DFT results

transition-state theory on rev-vdW-DF2//r2SCAN+rVV10 run on amorphous HfO2 with 6.7 OH per nm², reaction [C2H4S2]H* + Hf(NMe2)4 → [C2H4S2]Hf(NMe2)3* + HNMe2 (Hf(NMe2)4 = tetrakis(dimethylamido)hafnium) at a full inhibitor layer of 1,2-ethanedithiol (bound by ethanedithiol + OH* → C2H5S2* + H2O; 3.3 per nm²), 1.19 nm² cell, gas at 10 Pa (remark: not checked against measurements; one patch of a glass that a learned potential made; with estimated vibrations) finished: log10 of the net rate per site in s⁻¹ at 150 °C, ignoring competing reactions = 1.5, log10 of the net rate per site in s⁻¹ at 250 °C, ignoring competing reactions = 0.5, log10 of the net rate per site in s⁻¹ at 350 °C, ignoring competing reactions = -0.1